Calculated properties

According to PBEsol ΔSCF on r2SCAN+rVV10 geometries, a surface O atom (bonded to 2 Ti, and to Al of the adsorbate; level with the adsorbate-free surface's top heavy atom) beside intact adsorbed AlEt3 on bare anatase TiO2(101) (coverage 0.86 per nm²) (remark: its lab check passed, but had no case like this; at best metastable, as a reacted form is lower) has an O 1s binding energy (referenced to the vacuum level of the adsorbate-free surface, calibrated to one measured line) of 535.93 eV and a binding energy offset of the oxygen 1s photoemission peak from the substrate's own peak of 0.26 eV.

According to HISS, a substitutional nitrogen impurity in cubic diamond (carbon) (N↑ − N↓ equivalent to 1 μB at q = 0 and 0 μB at q = -1) (remark: such values missed their lab check) has a full width at half maximum of the emission band at 0 K for hole capture at charge -1 of 0.40 eV.

At the r2SCAN level, the (0001) surface of IrAl3 (P63/mmc) (Na3As-type structure, 15.5 Å slab, with a stepped cut in a cell of 8.53 × 8.53 Å at 60°, on one of the slab's two faces, for the Al atom 0.84 Å below the outermost atom) (remark: r2SCAN probably overstates the clean faces' magnetism; may depend on the slab's thickness) shows a net Bader charge of 1.85 e and a d_min(Al-Ir) of 2.497 angstrom.

According to RPBE//r2SCAN+rVV10, the etch reaction MnCl2(s) + NH3(g) → MnCl(NH2)(g) + HCl(g) of bulk MnCl2 (R-3m) (remark: only r2SCAN+rVV10 has a lab check's verdict) has a ΔE_overall per atom removed of 2.12 eV.

At the r2SCAN level, sulfur on the nitrogen site next to boron on the gallium site in wurtzite gallium nitride (charge +1, Cs symmetry, local vibrational mode: the 8th highest of 8, mostly of atoms other than the defect's B, in a phonon gap) (remark: its lab check passed, but had no case like this) shows a vibrational isotope shift Δν in the harmonic approximation with one S lying 2.09 Å from the defect's B changed from ³²S to ³⁴S of -8.4 cm⁻¹.

At the r2SCAN molecular dynamics level, a recoiling Sb atom in AlSb (F-43m) (bonded to 4 Al, 144-atom cell at 0 K, kicked about 3° off [-1-1-1], 3° from pointing at a bonded neighbour, on a line that passes 0.1 Å from the Al atom 2.7 Å ahead) (remark: not checked against measurements) shows a stored defect energy after relaxation (10.9 eV PKA) of 4.63 eV and a stored defect energy after relaxation (22.6 eV PKA) of 4.64 eV.

According to HSEsol, yttrium on the hafnium site next to phosphorus on the silicon site in hafnon (hafnium silicate) (lowest-energy structure taken separately for each charge) (remark: one charge would lose its carrier to a band; not checked against measurements) has a (+/0) level relative to the valence band maximum of 0.00 eV, a rate of change with pressure of E_T − E_V for the (+1/0) level of -4 meV/GPa and a d[E_C − ε(+1/0)]/dP of 26 meV/GPa.

According to PBEsol on rescaled r2SCAN geometries, a self-supporting film (orientation (0001), thickness 3.02 nm) of molybdenum phosphide (MoP) (P-6m2) (thickness 19 atomic layers, two Mo-terminated surfaces, plus an ordered top-side F adlayer, areal density 5.5 at./nm², T = 300 K, I ∥ [11-20]) (remark: not checked against measurements) has a G_ball/W of 22.3 G₀/nm, a Sharvin conductance per unit area of 0.575 ×10¹⁵ S/m², a ballistic conductance per area normalized to the bulk value of 0.915, a bulk-normalized conductivity (CRTA, same τ as bulk) of 0.583 and a ballistic conductance normalized to the clean-film value in the same crystallographic direction of 0.926.

At the LAK on r2SCAN geometries level, a Ga atom (bonded to 4 O; 3.76 Å from the defect) at an O vacancy holding two H (charge 0; as two H on metals; the missing O was bonded to 2 Ga and 2 Zn; nearest metals Ga at 2.2 Å, Ga at 2.4 Å, Zn at 2.5 Å, Zn at 2.6 Å and Ga at 3.6 Å) in amorphous GaZnO_x (Ga/Zn = 2/1) (remark: such values missed their lab check; a learned potential made the glass) shows a ⁷¹Ga C_Q of 12.4 MHz.

At the PW6B95-D3(BJ)//ωB97X-D3(BJ) level, the silylation channel of the gas-phase NiCl2 + SiH2Cl2 reaction leading to Ni(SiHCl2)Cl + HCl (remark: not checked against measurements; an atom bridges the metal and another atom in the product) shows a molar reaction enthalpy Δ_rH at T = 298 K of 91.4 kJ mol⁻¹.

At the HSE06 on r2SCAN geometries level, an O atom (bonded to 1 In and 2 Ga; to 1 In and 3 Ga without the defect; 2.28 Å from the defect) at an O vacancy (charge +2; the missing O was bonded to 3 In and 1 Ga; nearest metals Ga at 2.3 Å, In at 2.3 Å, In at 2.4 Å, In at 2.7 Å and Ga at 2.9 Å) in amorphous In-Ga oxide (In:Ga = 1:2) (remark: such values missed their lab check; a learned potential made the glass) shows a C_Q(¹⁷O) of 6.67 MHz.

At the r2SCAN on r2SCAN+rVV10 geometries level, a surface O atom (bonded to 2 Al, and to Cu of the adsorbate; accepting an H bond from O; 0.1 Å below the adsorbate-free surface's top heavy atom) beside the adsorbed product of the step O-H* + [Cu(iPr-amd)]2 → O-Cu2(iPr-amd)* + HiPr-amd (iPr-amd = N,N'-diisopropylacetamidinato) on hydroxylated α-Al2O3(0001) (15.3 bridging OH/nm²) (at a coverage of 0.73/nm²) (remark: the product may have lower forms) shows a Q_Bader of O (ground state) of -1.46 e and a QTAIM charge of O in the presence of the core hole, including the hole's charge of -0.87 e.

According to LAK on r2SCAN geometries, an In atom (with a share of the trapped electrons; neighbours O at 2.13, 2.14, 2.15 and 2.45 Å; nearest metal Zn at 2.76 Å; 1.9 Å from the defect) at an O vacancy (charge 0; the missing O was bonded to 1 In and 2 Zn; nearest metals Zn at 1.4 Å, Zn at 1.7 Å, In at 1.9 Å, Zn at 3.4 Å and Zn at 3.5 Å) in amorphous InZnO_x (In/Zn = 1/1) (remark: such values missed their lab check, which had only other elements; a learned potential made the glass) has a C_Q (e²qQ/h) of ¹¹⁵In of 91 MHz and an EFG asymmetry parameter η of 0.80.

According to HSE06 ΔSCF on r2SCAN geometries, a substitutional tellurium impurity next to a substitutional selenium impurity in c-silicon (charge 0, atom: Si with 3 Si at 2.33 to 2.34 Å and 1 Te at 2.57 Å, 2.6 Å from the defect) (remark: such values missed their lab check; one k-point can split like atoms by about 0.3 eV; the frozen core may make Si's shifts 10 to 20% too large; less sure, as charge may have moved towards the hole) has a ΔBE(Si 2p) vs. defect-free bulk of 0.35 eV.

At the HSE06 on r2SCAN+rVV10 geometries level, an unsupported (100) nanosheet comprising 6 cationic layers of orthorhombic Pca21-Hf0.5Zr0.5O2 (spontaneous polarization along c, Hf/Zr/Hf/Zr plane sequence, top and bottom surfaces each with 2 HF added per 26 Å²) (remark: not checked against measurements; the bare film is only metastable; sensitive to the arrangement of H) shows a shift in bulk-based ionization potential from the bare-slab value (averaged over both surfaces) of -0.23 eV.

According to dielectric-dependent range-separated hybrid r2SCAN, free-standing hexagonal BN monolayer with one N atom replaced by Ru has a favoured charge state q for E_F in the middle of the gap of 0.00 e, a most positive stable charge state of 1 e and a smallest stable q (signed) of -1 e.

At the PW6B95-D3(BJ)//ωB97X-D3(BJ) level, the gas-phase abstraction Sc(acac)3 + OH → Sc(CH3C(O)CHC(CH2)O)(acac)2 + H2O (acac: acetylacetonate) (remark: the same calculation in ωB97M-V missed its lab check on transition metals' reaction enthalpies) shows a molar reaction enthalpy Δ_rH at T = 298 K of -100.5 kJ mol⁻¹.

At the r2SCAN ΔSCF on r2SCAN+rVV10 geometries level, an F atom (bonded to Xe, and to Hf of the surface) of intact adsorbed XeF2 on monoclinic HfO2(-111) fluorinated to 18.3 F atoms/nm² (at a coverage of 0.76/nm²) (remark: not checked against measurements; the surface is metastable, as it has a lower form; a bond of the surface opens) shows a F 1s binding energy minus that of F bonded to Xe in gaseous XeF2 of 0.92 eV, a F 1s BE shift, initial-state part (reference: F bonded to Xe in gas-phase XeF2) of 2.19 eV and a final-state effect on the F 1s core-electron binding energy shift from F bonded to Xe in gaseous XeF2 of -1.27 eV.

At the r2SCAN level, O vacancy with added N near the amorphous SiO2/amorphous InGaZnO4 interface (model 2) (2.3 Å from interface 1 on the amorphous InGaZnO4 side) (remark: one site in one model; the defect moves or rebonds away from this site; an unsure charge correction; a lower structure may be missing; not checked against measurements) shows an energy required to remove the N atom to a free atom, with the Fermi level at the VBM of amorphous InGaZnO4 of 4.77 eV and an E_b(N) at E_F = midgap of a-InGaZnO4 (vs. free N atom, E_b > 0 means bound) of 2.51 eV.

According to r2SCAN with semicore states, an O atom (bonded to 2 In and 2 Zn at 2.02 to 2.46 Å) in amorphous InZnO_x (In/Zn = 1/2) (undefected host, quenched structure no. 5) (remark: such values missed their lab check; a learned potential made the glass) has a C_Q(¹⁷O) of -2.28 MHz.

According to ωB97M-V/SMD//B3LYP-D4, TS2 for cleavage of the Hf–O bond of the HfO2 model cluster Hf(OH)F2-OHf(OH)3 by HCl in water (3 further explicit waters, etchant at 1 mol/L, its parts already together, a path on which the metal first binds the new group; at this point: Hf-O breaks) has a WBI of the Hf–O bond to the leaving group of 0.06, an IAO charge on the central Hf atom of 1.79 e and an IAO atomic charge on the departing O atom of -0.85 e.

According to HSE06, polar orthorhombic Hf0.5Zr0.5O2 whose cation sites are 3.12% Al and 3.12% Gd, with 1.56% of the O sites vacant to compensate (zero pressure, one Hf15Zr15AlGdO63 SQS) (remark: not checked against measurements; 4f levels left out) has a calculated E_g (counting any defect levels) of 5.36 eV.

According to transition-state theory on r2SCAN+rVV10 with PBEsol's prefactor, a single Ti adatom at a type-A step edge (square microfacet) of Hf(0001) (remark: this method missed its lab check on barriers; the slab's magnetism may be an artefact) has a single-path hop rate of a step-attached adatom along the step foot at 25 °C of 370000 s⁻¹, a single-path hop rate of a step-attached adatom along the step foot at 100 °C of 1e+07 s⁻¹, a single-path hop rate of a step-attached adatom along the step foot at 250 °C of 4.3e+08 s⁻¹ and a single-path hop rate of a step-attached adatom along the step foot at 400 °C of 3.4e+09 s⁻¹.

At the r2SCAN level, an O atom (bonded to 3 In and 1 Zn; 2.66 Å from the defect) at interstitial H (charge -1; as a hydroxyl; nearest metals Zn at 2.5 Å, Zn at 2.8 Å, In at 2.8 Å, In at 2.8 Å and Zn at 2.8 Å) in amorphous In-Ga-Zn oxide (In:Ga:Zn = 5:1:3) (remark: not checked against measurements; a learned potential made the glass; it may ionize in a larger cell; metals trap two of the electrons, and in HSE06 such forms are almost never as stable as charge +1; includes a lasting rearrangement of the glass; without the cell's charged background, about 0.2 eV higher per unit of positive charge; with the core hole its sign may differ) shows an initial-state O 1s core-level shift (CLS) from the mean O binding energy in the defect-free film of -0.30 eV and an initial-state O 1s core-level binding energy shift relative to the same atom in the defect-free structure of 0.07 eV.

According to rev-vdW-DF2, the reaction Rh(EtCp)(chd)* → Rh(chd)* + (EtCp)* on Rh(111) precovered with 7.6 O per nm² (1.57 nm² cell, chd: 1,3-cyclohexadiene) (remark: the layer has a lower arrangement that the search missed; counts from the reactant's rearranged layer; the top may be too high, as its layer is in a higher form than the reactant's; the search may have missed a lower arrangement of the layer; DFT didn't follow the whole path) has a d_TS(Rh-C), breaking bond of 2.16 angstrom, a magnitude of the imaginary frequency at the transition state in the rigid-slab approximation of 47 cm⁻¹, a Bader charge on the adsorbate in the transition state (net) of 0.95 e and a ZPE correction to the forward barrier of -0.01 eV.

At the LAK on r2SCAN geometries level, an O atom (bonded to 2 In and 1 Ga; 1.63 Å from the defect) at interstitial H (charge +1; as a hydroxyl; nearest metals In at 2.5 Å, In at 2.6 Å, Ga at 2.6 Å, Zn at 2.7 Å and In at 2.7 Å) in amorphous In-Ga-Zn oxide (In:Ga:Zn = 2:1:3) (remark: such values missed their lab check; a learned potential made the glass) shows a C_Q(¹⁷O) of -4.17 MHz.

According to r2SCAN, C on Si's site with added H near the interface of nitrided SiO2 on 4H-SiC(11-20) (depth 6.8 Å in 4H-SiC, interface 1) (remark: one site in one model; shallow levels aren't counted; the passivant doesn't stay bonded at the defect) has a stable charge state in the p-type limit (E_F at the top of the 4H-SiC valence band) of 1 e and a most stable charge state when E_F lies at the CBM of 4H-SiC of -1 e.

At the ωB97M-V/C-PCM//B3LYP-D4 level, the aqueous cleavage of the Si-Si bond of Si(SiH3)F2-SiH3 (a cluster model of silicon) by HF2⁻ (4 further explicit waters, etchant at 1 mol/L, associative path) (remark: this method missed its lab check) shows an activation free energy at 25 °C (largest rise from the reactants or any earlier minimum) of 59.9 kJ mol⁻¹ and a log10 of the pseudo-first-order Eyring rate constant per bond in s⁻¹ at 25 °C and 1 mol/L etchant of 2.3.

At the r2SCAN+rVV10//rev-vdW-DF2 level, the reaction N2H4* → NH2NH* + H* on Ir(111) precovered with 1.9 (EtCp) per nm² (1.61 nm² cell) (remark: the same calculation in rev-vdW-DF2 missed its lab check on clean surfaces' barriers) shows a forward activation barrier from the adsorbed reactant of 0.75 eV and an E_TS − E(separately adsorbed products) of 0.90 eV.

At the r2SCAN level, interstitial O in amorphous Ga-Zn oxide (Ga:Zn = 5:1) (remark: a learned potential made the glass; not checked against measurements; a lower hop is often missed) shows a standard deviation over sites of the lowest single-hop barrier (charge -2, the spare oxide ion moves on) of 0.24 eV.

According to r2SCAN, a Ga atom (bonded to 4 O; 2.55 Å from the defect) at an O vacancy (charge +2; the missing O was bonded to 3 Ga; nearest metals Ga at 2.0 Å, Ga at 2.2 Å, Ga at 2.6 Å, Ga at 3.1 Å and Ga at 3.4 Å) in amorphous Ga2O3 (remark: such values missed their lab check; a learned potential made the glass) has a ⁷¹Ga C_Q of 32.8 MHz and an EFG asymmetry parameter η of 0.70.

According to PBEsol, O at a vacancy of Ni near Ni on Al's site in Al3Ni2 (P-3m1) (substituting one 2d Al atom) (remark: not checked against measurements) has a formation energy relative to that of interstitial O next to a vacancy of Al, vacancy on the 2d Al site of -0.67 eV.